r2SCAN meta-GGA run on rhombohedral Ir2Y4Zn (space group R-3m) finished: elastic constant (C11) = 126 GPa, elastic constant (C12) = 80.6 GPa, elastic constant (C13) = 75.9 GPa, elastic constant (C33) = 130 GPa, elastic constant (C44) = 42.7 GPa, elastic constant (C14) = 8.3 GPa
r2SCAN meta-GGA run on cubic CuSe8V4 (space group F-43m) finished: elastic constant (C11) = 96.6 GPa, elastic constant (C12) = 50.5 GPa, elastic constant (C44) = 20.8 GPa
r2SCAN+U+rVV10 run on triclinic MnH10C8O12 (space group P-1) finished: elastic constant (C44) = 22.4 GPa, elastic constant (C55) = 19.2 GPa, elastic constant (C66) = 33.6 GPa, elastic constant (C14) = -0.3 GPa, elastic constant (C15) = 6.9 GPa, elastic constant (C16) = -32.6 GPa
r2SCAN meta-GGA run on tetragonal H4PtRb2 (space group P42/mnm) finished: elastic constant (C11) = 27.6 GPa, elastic constant (C12) = 11.6 GPa, elastic constant (C13) = 10.3 GPa, elastic constant (C33) = 22.6 GPa, elastic constant (C44) = 6.2 GPa, elastic constant (C66) = 7.9 GPa
r2SCAN meta-GGA run on orthorhombic B2PuRu (space group Pnma) finished: elastic constant (C44) = 142 GPa, elastic constant (C55) = 110 GPa, elastic constant (C66) = 119 GPa
r2SCAN+rVV10 run on monoclinic C3H5N9O3 (space group P21) finished: elastic constant (C11) = 40.3 GPa, elastic constant (C12) = 11.7 GPa, elastic constant (C13) = 8.9 GPa, elastic constant (C22) = 62.2 GPa, elastic constant (C23) = 7.4 GPa, elastic constant (C33) = 38.6 GPa
r2SCAN+rVV10 run on C15 Bi2Rb finished: elastic constant (C11) = 49.0 GPa, elastic constant (C12) = 26.0 GPa, elastic constant (C44) = 10.4 GPa
r2SCAN meta-GGA run on orthorhombic AlTi6Zn5 (space group Cmmm) finished: elastic constant (C11) = 228 GPa, elastic constant (C12) = 18.9 GPa, elastic constant (C13) = 123 GPa, elastic constant (C22) = 230 GPa, elastic constant (C23) = 122 GPa, elastic constant (C33) = 129 GPa